DFT results

We ran revPBE on PdCd (space group P-6m2) (on the lattice of AgCd) and found that its Debye temperature (elastic) is 177.5 K.
We ran DFT (PBEsol) on HfSn3Se8 (space group Cmmm, orthorhombic) (at 2 GPa) (remark: doubtful: the average over energy may be far from the value at the Fermi level itself, and can even change the other way) and found that its electronic density of states near the Fermi level (within about 0.4 eV) is 0.355 states/eV per atom.
We ran DFT (PBE) on Ba3SiSe (space group P3m1) (remark: doubtful) and found that its atomic volume is 39.9 Å3/atom.
When Be3ZnS3Se (space group R3m, rhombohedral) is calculated with r2SCAN meta-GGA, the Debye temperature (elastic) is 513.5 K.
As measured, CaZnC2O6 (R-3) has a refractive index of 1.55 (minrecordite, at 589 nm, along c). We ran DFT-LDA on minrecordite CaZnC2O6 and found that its one-third of the trace of the high-frequency dielectric tensor is 3.146, its n_∞ (orientational average) is 1.774 and its birefringence n_∥ − n_⊥ relative to the optic axis is -0.225.
We ran DFT (PBE) on TiSiC2 (space group P6_3mc, hexagonal) (in the NbSiC2 lattice) and found that its calculated band gap E_g is 0.69 eV.
When unstrained WS2 (P63/mmc) is measured, the smallest direct gap is 1.98 eV (300 K, A exciton transition energy, exciton binding not added). When WS2 (tungsten disulphide) (space group P6_3/mmc, hexagonal) ((0001) biaxial strain, ε = +1.6%) is calculated with DFT-LDA, the calculated direct band gap is 1.600 eV.
When Ge2As2Te5 (space group P-3m1, trigonal) ((0001) biaxial strain, ε = -3%) is calculated with rev-vdW-DF2, the calculated band gap E_g is 0.00 eV.
We ran DFT (PBEsol) on AlZr2NbO8 (space group I-4, tetragonal) and found that its calculated direct band gap is 3.181 eV.
When Ge3Si5 (space group Cm, monoclinic) (uniaxial [100] strain of +1.5%) is calculated with GFN1-xTB (tight binding) (remark: without LO-TO splitting), the highest Γ-point phonon frequency is 438 1/cm.
When Ge11C (space group P3m1, trigonal) is calculated with MACE-MPA-0 (machine-learned potential), the elastic constant C44 is 31.25 GPa, the Hill-averaged Poisson ratio is 0.273, the Vickers hardness H_V from an empirical formula is 5.498 GPa, the polycrystalline longitudinal sound velocity is 4.737 km s⁻¹, the polycrystalline transverse sound velocity is 2.647 km s⁻¹ and the Debye temperature (elastic) is 315.0 K.
We ran HSEsol on HfGeO4 (hafnium germanate) (space group C2/m, monoclinic) and found that its calculated direct band gap is 5.506 eV.